{"compound": "AlN", "space_group": "P63mc, #186", "system": "ordered substitutional alloy with S occupying 1/8 of the N sites, hexagonal wurtzite, P3m1-symmetric Al8N7S cell with no net charge, shear deformation in the (10-10)[-12-10] system, otherwise stress-free", "method": "RPBE", "Cauchy shear stress at 1.4% shear strain [GPa]": 1.45, "Cauchy shear stress at 3.5% shear strain [GPa]": 3.60, "Cauchy shear stress at 7% shear strain [GPa]": 7.00, "Cauchy shear stress at 10.5% shear strain [GPa]": 10.0, "Cauchy shear stress at 14% shear strain [GPa]": 12.6, "Cauchy shear stress at 17.5% shear strain [GPa]": 14.5}
{"compound": "hydroxylated monoclinic ZrO2(001) with 7.5 bridging OH/nm²", "system": "reaction O-H* + O-Hf(NMe2)3* → (O)2Hf(NMe2)2* + HNMe2 (later ligand exchange; following O-H* + Hf(NMe2)4 → O-Hf(NMe2)3* + HNMe2; the grafted Hf is bonded to two O and one OH of the surface), A = 1.07 nm² per surface cell", "method": "ωB97M-V//r2SCAN+rVV10", "remark": "not checked against measurements; other bonds change too", "energy change of reaction, final state = separated products [eV]": 0.97, "reaction energy ΔE before by-product desorption, products adsorbed [eV]": -0.16, "desorption energy of the gaseous product [eV]": 1.13}
{"compound": "thermal ALD of Ir on Ir(111) from IrH(PF3)4, then O2, then NH3", "system": "doses: 10 Pa for 2 s then 100 Pa for 10 s then 100 Pa for 10 s, with 5 s purges", "method": "a mean-field microkinetic model on RPBE//rev-vdW-DF2 (worse than guessing on published processes)", "remark": "this model missed its lab check; etching; that may be false, as this functional puts deposition too far uphill; etching may be this functional's error", "net growth per cycle (GPC) of Ir at 100 °C [atoms/nm²]": -40, "net growth per cycle (GPC) of Ir at 200 °C [atoms/nm²]": -620, "net growth per cycle (GPC) of Ir at 300 °C [atoms/nm²]": -4100, "net growth per cycle (GPC) of Ir at 400 °C [atoms/nm²]": -41000}
{"compound": "Ta(NtBu)(NEt2)3 adsorbed on hydroxylated α-Al2O3(0001), with 15.3 bridging OH per nm²", "system": "undissociated, 0.73 molecules/nm²", "method": "HSE06-D3//r2SCAN+rVV10", "remark": "not checked against measurements", "ΔE_ads (negative means binding) [eV]": -1.41}
{"compound": "aqueous-phase conversion of [Sb(HO2)2(OH)4]⁻ to [Sb(HO2)3(OH)3]⁻ by H2O2 with release of H2O", "system": "ligand, in any protonation state: peroxide", "method": "ωB97M-V/C-PCM//B3LYP-D4 with no outer waters", "remark": "not checked against measurements, and ωB97M-V/SMD's mean absolute error on binding constants is 8.1 log units", "log K_eq at 25 °C": -1.3}
{"compound": "α-quartz SiO2", "system": "Ar interstitial (Ar_i), chemical potentials referenced to the elemental phases", "method": "r2SCAN with HSE06 band edges", "remark": "a lower state may be missing; not checked against measurements", "ΔH_f (E_F = E_VBM + E_g/2) [eV]": 3.08, "thermodynamically stable charge state at E_F = E_VBM + E_g/2 [e]": 0.00}
{"compound": "Si in place of one Co atom in the top plane of the ferromagnetic Co(0001) surface", "method": "BEEF-vdW on rescaled rev-vdW-DF2 geometries", "remark": "the same calculation in rev-vdW-DF2 missed its lab check on pure metals", "substitution energy of Si for Co relative to solid Si and ferromagnetic bulk Co [eV]": -1.28, "energy of the impurity at this site relative to the same kind of site 4.0 Å deep (negative means more stable here) [eV]": -0.43}
{"compound": "amorphous indium gallium zinc oxide with an atomic ratio of In:Ga:Zn = 1:2:1", "system": "O atom (bonded to 3 Ga; 2.99 Å from the defect) at an O vacancy holding one H (charge +1; as H on metal; the missing O was bonded to 1 In, 1 Ga and 1 Zn; nearest metals Ga at 1.8 Å, In at 2.1 Å, Zn at 2.5 Å, Ga at 2.8 Å and Zn at 3.4 Å)", "method": "DFT (r2SCAN)", "remark": "such values missed their lab check; a learned potential made the glass", "¹⁷O QCC (C_Q) [MHz]": 4.24, "quadrupolar asymmetry": 0.42}
{"compound": "L21 Ni2NbAl", "method": "LAK", "remark": "not checked against measurements; the lattice has imaginary phonons at 295 K in one or more functionals", "Fermi surface area (both spin channels included) [Å⁻²]": 24.3, "mean Fermi velocity v_F [×10⁵ m/s]": 3.86, "N(E_F) [states/(eV atom)]": 0.535}
{"compound": "Cl-terminated m-HfO2(-111) (9.2 Cl nm⁻²)", "system": "reaction Hf(Me2amd)3* + Cl* → Hf vacancy + HfCl(Me2amd)3(g) (Me2amd = N,N'-dimethylacetamidinate) at a top Hf atom (originally bonded to 4 O and 3 Cl), surface area of 1.31 nm² per cell", "method": "RPBE//r2SCAN+rVV10", "remark": "not checked against measurements; includes the strain of a crowded layer; may include a rearrangement of the surface", "energy cost of releasing the etch product from the surface into the gas phase [eV]": -0.57}
{"compound": "single gas-phase pair of neutral Mg and Cs atoms", "system": "lowest-lying state found, rV(r)/(Z_1Z_2) in atomic units", "method": "scalar-relativistic r2SCAN", "remark": "not checked against measurements", "interatomic screening function at 3 Å separation": 0.000192, "interatomic screening function at 3.25 Å separation": 9.95e-05, "interatomic screening function at 3.5 Å separation": 1.56e-05, "interatomic screening function at 3.75 Å separation": -3.66e-05}
{"compound": "CCHCHCCCHO* dissociation to CCHCHCCCO* + H* at the (211) surface of rhodium", "method": "RPBE//rev-vdW-DF2", "remark": "not checked against measurements", "reaction energy relative to isolated adsorbed species, without coadsorbate interactions [eV]": 0.14}
{"compound": "*AlFI2 → *AlI2 + *F on the Al/Ni-terminated NiAl(110) facet", "method": "harmonic transition-state theory on RPBE//rev-vdW-DF2", "log10 of the reverse reaction rate per site in s⁻¹ at unit coverages and 300 °C": 11.5, "log10 of the fraction of gas-phase collisions with the surface that lead to reaction at 300 °C": -1.5}
{"compound": "Y2Ru3Ge5", "space_group": "Ibam, #72", "system": "r2SCAN-optimized geometry with lattice parameters c < a < b", "method": "DFT (r2SCAN)", "areal ballistic conductance for transport normal to the (001) plane [×10¹⁵ S/m²]": 0.117, "areal ballistic conductance for transport normal to the (100) plane [×10¹⁵ S/m²]": 0.0803, "areal ballistic conductance for transport normal to the (010) plane [×10¹⁵ S/m²]": 0.0485, "areal ballistic conductance for transport normal to the (110) plane [×10¹⁵ S/m²]": 0.0723, "areal ballistic conductance for transport normal to the (101) plane [×10¹⁵ S/m²]": 0.113, "areal ballistic conductance for transport normal to the (011) plane [×10¹⁵ S/m²]": 0.108}
{"compound": "a-Si3N4 (4.3 F nm⁻², 4.3 NH nm⁻²)", "system": "etch step (*N)3SiF + COF2(g) → (*N)2SiF2 + *N(COF) (COF2 breaking the Si-N back bond), Si site with initial bond lengths Si-F 1.58 Å and Si-N 1.73, 1.77, 1.80 Å, breaking the 1.77 Å bond, 1.16 nm² cell", "method": "r2SCAN+rVV10", "remark": "its edge-sharing tetrahedra may be unusually reactive; one patch of a glass that a learned potential made; one site of one small amorphous model; the surface is metastable, as it has a lower form", "Si–F distance of the newly created bond at the product geometry [Å]": 1.57, "N–C distance of the newly created bond at the product geometry [Å]": 1.36}
{"compound": "heavily gallium-doped ZnO (P63mc, 6.25% of the zinc replaced, 2.6×10²¹ dopant atoms/cm³)", "system": "periodic neutral impurities, r2SCAN lattice of the undoped host, spin-orbit coupling neglected", "method": "HSE06 on r2SCAN geometries", "remark": "not checked against measurements", "dopant-induced energy shift of the lowest-lying state split from the valence-band edge [eV]": -0.610, "spectral weight of the lowest VBM-derived level [%]": 9, "ΔE on doping of the 2nd-lowest split VBM level [eV]": -0.046, "spectral weight (SW) of the second lowest of the levels split from the top of the valence band [%]": 81}